At the r2SCAN meta-GGA level, K4In4Po3Te in Cm shows an average of the 8 shortest interatomic distances from the K site of 3.685 Å.